- unsupported 12-cation-layer HfO2 (011) slab cleaved from the antipolar Pbca phase, indexed on a 10.0 × 5.2 × 5.0 Å cell, bare: r2SCAN+rVV10 (remark: not checked against measurements) average Bader charge on the cations of cation plane 1, counting inwards from the surface (mean of the two sides) 2.57 e, average Bader charge on the cations of cation plane 2, counting inwards from the surface (mean of the two sides) 2.64 e, average Bader charge on the cations of cation plane 3, counting inwards from the surface (mean of the two sides) 2.66 e, average Bader charge on the cations of cation plane 4, counting inwards from the surface (mean of the two sides) 2.66 e, average Bader charge on the cations of cation plane 5, counting inwards from the surface (mean of the two sides) 2.66 e, average Bader charge on the cations of cation plane 6, counting inwards from the surface (mean of the two sides) 2.66 e
- freestanding Hf0.5Zr0.5O2 membrane with (111) faces and 5 cation layers, derived from the monoclinic P21/c polymorph, Hf and Zr in alternate planes, with 1 H2O taken up on each face per 49 Å² cell: r2SCAN+rVV10 (remark: not checked against measurements; sensitive to the arrangement of H) mean Bader charge of the cations in cation layer 1 from the higher-vacuum-level face 2.65 e, mean Bader charge of the cations in cation layer 2 from the higher-vacuum-level face 2.66 e, mean Bader charge of the cations in cation layer 3 from the higher-vacuum-level face 2.66 e, mean Bader charge of the cations in cation layer 4 from the higher-vacuum-level face 2.66 e, mean Bader charge of the cations in cation layer 5 from the higher-vacuum-level face 2.64 e
- a free-standing (101) film of 5 cation layers cut from tetragonal (P42/nmc) ZrO2, indexed on a 3.6 × 3.6 × 5.2 Å cell, at +3% biaxial strain, bare: r2SCAN+rVV10 (remark: not checked against measurements; it may have no barrier to the lower form; only metastable) average Bader charge on the cations of cation plane 1, counting inwards from the surface (mean of the two sides) 2.65 e, average Bader charge on the cations of cation plane 2, counting inwards from the surface (mean of the two sides) 2.68 e, average Bader charge on the cations of cation plane 3, counting inwards from the surface (mean of the two sides) 2.68 e
- a free-standing (101) film of 4 cation layers cut from anatase (I41/amd) TiO2, 2×1 cell, with 4 HF taken up on each face per 39 Å² cell: r2SCAN+rVV10 (remark: not checked against measurements; some molecules are loosely bound and turn easily; sensitive to the arrangement of H) mean Bader charge of the cations in cation layer 1 from the higher-vacuum-level face 2.39 e, mean Bader charge of the cations in cation layer 2 from the higher-vacuum-level face 2.36 e, mean Bader charge of the cations in cation layer 3 from the higher-vacuum-level face 2.36 e, mean Bader charge of the cations in cation layer 4 from the higher-vacuum-level face 2.37 e
- isolated SnO2(110) slab of 6 cation planes built from the α-PbO2-like Pbcn phase, indexed on a 4.7 × 5.7 × 5.2 Å cell, bare: r2SCAN+rVV10 (remark: not checked against measurements) average Bader charge on the cations of cation plane 1, counting inwards from the surface (mean of the two sides) 2.52 e, average Bader charge on the cations of cation plane 2, counting inwards from the surface (mean of the two sides) 2.60 e, average Bader charge on the cations of cation plane 3, counting inwards from the surface (mean of the two sides) 2.60 e